First-principles data

3C-SiC (space group F-43m) with 1.56% of the C atoms replaced by Sb (7.6×10²⁰ cm⁻³), periodic array of neutral dopants, at the undoped r2SCAN lattice, no spin-orbit coupling | HSE06 on r2SCAN geometries (remark: not checked against measurements; the valence band edge is ill-defined) | mean energy of the Sb p level in the valence band (above the valence band edge) -0.45 eV | bottom of the Sb p level in the valence band (above the valence band edge) -0.48 eV | top of the Sb p level in the valence band (above the valence band edge) -0.42 eV | filling of the Sb p level in the valence band 100 % | share on Sb of the Sb p level in the valence band 37 %